Calculated properties

formula  symmetry  functional  mean electron effective mass [m_e]
C6H7IO3  P1  r²SCAN+D3(BJ)  1.99